Computed values

crystal	system	functional	remark	ΔE_B(Zn 1s, initial state) with respect to the pristine-film Zn average [eV]	initial-state zinc 1s core-electron binding energy minus that of the same atom without the defect [eV]
amorphous In-Zn mixed oxide with a molar In-to-Zn ratio of 1:1	Zn atom (neighbours O at 1.89, 1.90, 1.98 and 2.37 Å; nearest metal Zn at 2.81 Å; 2.37 Å from the defect) at interstitial H (charge +1; as a hydroxyl; nearest metals Zn at 2.4 Å, Zn at 2.6 Å, In at 2.6 Å, In at 2.8 Å and In at 3.0 Å)	r²SCAN	not checked against measurements; a learned potential made the glass; without the cell's charged background, about 0.2 eV higher per unit of positive charge; with the core hole its sign may differ	0.60	0.52
amorphous Ga-Zn mixed oxide with a molar Ga-to-Zn ratio of 5:1	Zn atom (bonded to 4 O; to 5 O without the defect; 2.53 Å from the defect) at an O vacancy (charge 0; the missing O was bonded to 2 Ga and 2 Zn; nearest metals Ga at 1.5 Å, Ga at 1.7 Å, Zn at 2.5 Å, Zn at 2.6 Å and Ga at 3.3 Å)	r²SCAN	not checked against measurements; a learned potential made the glass; with the core hole its sign may differ	0.39	0.36
amorphous In-Ga-Zn-O (In:Ga:Zn = 2:1:3)	Zn atom (bonded to 4 O; 1.99 Å from the defect) at an O vacancy (charge 0; the missing O was bonded to 1 In, 1 Ga and 2 Zn; nearest metals Ga at 1.7 Å, In at 1.9 Å, Zn at 2.0 Å, Zn at 2.6 Å and Ga at 2.8 Å)	r²SCAN	not checked against measurements; a learned potential made the glass; it may ionize in a larger cell; with the core hole its sign may differ	0.39	0.12
amorphous InGaZnO4 (cooled at 3 K/ps)	Zn atom (with a share of the trapped electrons; neighbours O at 2.08, 2.09 and 2.12 Å; nearest metal Ga at 2.38 Å; 4.52 Å from the defect) at interstitial H (charge -1; as a hydroxyl; nearest metals Zn at 2.5 Å, Ga at 2.7 Å, Ga at 2.8 Å, Zn at 2.8 Å and In at 2.9 Å)	r²SCAN	not checked against measurements; a learned potential made the glass; metals trap two of the electrons, and in HSE06 such forms are almost never as stable as charge +1; without the cell's charged background, about 0.2 eV higher per unit of positive charge; with the core hole its sign may differ	0.75	0.69
amorphous In-Ga-Zn-O (In:Ga:Zn = 2:1:1)	Zn atom (bonded to 4 O; 3.27 Å from the defect) at an O vacancy holding one H (charge +1; as H on metal; the missing O was bonded to 1 In and 2 Ga; nearest metals In at 1.9 Å, Ga at 2.4 Å, Ga at 2.7 Å, Zn at 3.2 Å and Zn at 3.3 Å)	r²SCAN	not checked against measurements; a learned potential made the glass; without the cell's charged background, about 0.2 eV higher per unit of positive charge; with the core hole its sign may differ	0.05	-0.03
amorphous In-Ga-Zn oxide (In:Ga:Zn = 1:1:4)	Zn atom (bonded to 5 O; 3.75 Å from the defect) at an O vacancy holding two H (charge +2; as one H on metal and a hydroxyl; the missing O was bonded to 2 Ga and 1 Zn; nearest metals Ga at 1.8 Å, Zn at 1.9 Å, Ga at 2.0 Å, Ga at 3.2 Å and Ga at 3.4 Å)	r²SCAN	not checked against measurements; a learned potential made the glass; without the cell's charged background, about 0.2 eV higher per unit of positive charge; with the core hole its sign may differ	0.13	0.03
amorphous Ga-Zn oxide (Ga:Zn = 1:5)	Zn atom (bonded to 4 O; to 3 O without the defect; 2.71 Å from the defect) at an O vacancy holding one H (charge -1; as H on metal; the missing O was bonded to 1 Ga and 2 Zn; nearest metals Zn at 1.8 Å, Zn at 2.1 Å, Zn at 2.7 Å, Zn at 2.7 Å and Ga at 2.9 Å)	r²SCAN	not checked against measurements; a learned potential made the glass; metals trap two of the electrons, and in HSE06 such forms are almost never as stable as charge +1; without the cell's charged background, about 0.2 eV higher per unit of positive charge; with the core hole its sign may differ	0.32	-0.92
amorphous In-Ga-Zn oxide (In:Ga:Zn = 5:1:6)	Zn atom (bonded to 4 O; 3.04 Å from the defect) at interstitial H (charge +1; as a hydroxyl; nearest metals In at 2.5 Å, In at 2.7 Å, In at 2.7 Å, Zn at 2.8 Å and Zn at 3.0 Å)	r²SCAN	not checked against measurements; a learned potential made the glass; without the cell's charged background, about 0.2 eV higher per unit of positive charge; with the core hole its sign may differ	0.32	0.10
amorphous In-Ga-Zn-O (In:Ga:Zn = 1:1:2)	Zn atom (bonded to 5 O; 3.48 Å from the defect) at an O vacancy (charge +2; the missing O was bonded to 2 In and 2 Zn; nearest metals Zn at 1.7 Å, In at 2.6 Å, Ga at 3.0 Å, Zn at 3.1 Å and Zn at 3.2 Å)	r²SCAN	not checked against measurements; a learned potential made the glass; includes a lasting rearrangement of the glass; without the cell's charged background, about 0.2 eV higher per unit of positive charge; with the core hole its sign may differ	0.62	0.28
amorphous In-Ga-Zn-O (In:Ga:Zn = 4:1:1)	Zn atom (bonded to 4 O and 1 H; to 4 O without the defect; 2.24 Å from the defect) at interstitial H (charge -1; as H on metal; nearest metals In at 1.8 Å, In at 2.1 Å, Zn at 2.2 Å, Zn at 2.8 Å and Ga at 3.0 Å)	r²SCAN	not checked against measurements; a learned potential made the glass; the structure isn't a minimum in HSE06; usually not the lowest form at this charge; without the cell's charged background, about 0.2 eV higher per unit of positive charge; with the core hole its sign may differ	0.41	0.01
amorphous In-Zn mixed oxide with a molar In-to-Zn ratio of 1:3	Zn atom (bonded to 4 O; 3.63 Å from the defect) at an O vacancy holding one H (charge +1; as H on metal; the missing O was bonded to 3 In and 1 Zn; nearest metals Zn at 2.0 Å, In at 2.1 Å, In at 2.2 Å, In at 2.7 Å and Zn at 2.8 Å)	r²SCAN	not checked against measurements; a learned potential made the glass; without the cell's charged background, about 0.2 eV higher per unit of positive charge; with the core hole its sign may differ	0.05	-0.09
amorphous In-Zn mixed oxide with a molar In-to-Zn ratio of 1:2	Zn atom (bonded to 4 O; 3.50 Å from the defect) at an O vacancy holding one H (charge +1; as H on metal; the missing O was bonded to 4 In; nearest metals In at 1.9 Å, In at 2.2 Å, In at 2.5 Å, Zn at 2.9 Å and In at 2.9 Å)	r²SCAN	not checked against measurements; a learned potential made the glass; without the cell's charged background, about 0.2 eV higher per unit of positive charge; with the core hole its sign may differ	-0.08	0.05
amorphous In-Ga-Zn-O (In:Ga:Zn = 1:3:2)	Zn atom (bonded to 5 O; to 4 O without the defect; 3.58 Å from the defect) at an O vacancy holding two H (charge +2; as one H on metal and a hydroxyl; the missing O was bonded to 1 Ga and 3 Zn; nearest metals Ga at 1.7 Å, Zn at 2.1 Å, Zn at 2.2 Å, Zn at 2.7 Å and Ga at 3.0 Å)	r²SCAN	not checked against measurements; a learned potential made the glass; includes a lasting rearrangement of the glass; without the cell's charged background, about 0.2 eV higher per unit of positive charge; with the core hole its sign may differ	0.47	-0.07
amorphous In-Ga-Zn-O (In:Ga:Zn = 1:3:6)	Zn atom (bonded to 4 O; 3.84 Å from the defect) (the lower in shift of 2 such) at an O vacancy holding one H (charge -1; as H on metal; the missing O was bonded to 2 Ga and 1 Zn; nearest metals Ga at 1.8 Å, Zn at 2.0 Å, Ga at 2.4 Å, Zn at 2.5 Å and Zn at 3.1 Å)	r²SCAN	not checked against measurements; a learned potential made the glass; it may ionize in a larger cell; metals trap two of the electrons, and in HSE06 such forms are almost never as stable as charge +1; without the cell's charged background, about 0.2 eV higher per unit of positive charge; with the core hole its sign may differ	-0.06	0.03
amorphous In-Ga-Zn-O (In:Ga:Zn = 4:2:3)	Zn atom (bonded to 5 O; 3.91 Å from the defect) at an O vacancy (charge 0; the missing O was bonded to 1 In, 1 Ga and 2 Zn; nearest metals Ga at 1.7 Å, Zn at 1.9 Å, Zn at 2.0 Å, In at 2.9 Å and Ga at 3.2 Å)	r²SCAN	not checked against measurements; a learned potential made the glass; with the core hole its sign may differ	0.12	0.02
amorphous In-Ga-Zn oxide (In:Ga:Zn = 3:1:1)	Zn atom (neighbours O at 1.94, 2.01 and 2.05 Å; H at 1.64 Å; nearest metal In at 3.10 Å; 1.64 Å from the defect) at an O vacancy holding one H (charge -1; as H on metal; the missing O was bonded to 2 In and 2 Zn; nearest metals Ga at 1.6 Å, In at 1.6 Å, Zn at 2.1 Å, Ga at 3.2 Å and Zn at 3.4 Å)	r²SCAN	not checked against measurements; a learned potential made the glass; it may ionize in a larger cell; metals trap two of the electrons, and in HSE06 such forms are almost never as stable as charge +1; without the cell's charged background, about 0.2 eV higher per unit of positive charge; with the core hole its sign may differ	0.17	0.33
amorphous In-Ga-Zn-O (In:Ga:Zn = 3:1:2)	Zn atom (neighbours O at 1.99, 2.05, 2.05 and 2.14 Å; H at 1.82 Å; nearest metal In at 2.74 Å; 1.82 Å from the defect) at interstitial H (charge -1; as H on metal; nearest metals Zn at 1.8 Å, In at 1.9 Å, In at 2.8 Å, Zn at 3.1 Å and Ga at 3.3 Å)	r²SCAN	not checked against measurements; a learned potential made the glass; usually not the lowest form at this charge; without the cell's charged background, about 0.2 eV higher per unit of positive charge; with the core hole its sign may differ	0.12	-0.03
amorphous Ga-Zn oxide (Ga:Zn = 2:1)	Zn atom (bonded to 4 O; 2.11 Å from the defect) at an O vacancy (charge 0; the missing O was bonded to 2 Ga and 2 Zn; nearest metals Ga at 1.4 Å, Ga at 1.6 Å, Zn at 2.1 Å, Zn at 2.6 Å and Ga at 3.4 Å)	r²SCAN	not checked against measurements; a learned potential made the glass; with the core hole its sign may differ	0.48	0.11
amorphous In-Zn mixed oxide with a molar In-to-Zn ratio of 1:5	Zn atom (bonded to 4 O; 3.15 Å from the defect) at an O vacancy (charge 0; the missing O was bonded to 3 In; nearest metals In at 1.8 Å, In at 1.9 Å, In at 2.3 Å, Zn at 3.1 Å and Zn at 3.2 Å)	r²SCAN	not checked against measurements; a learned potential made the glass; with the core hole its sign may differ	0.27	0.08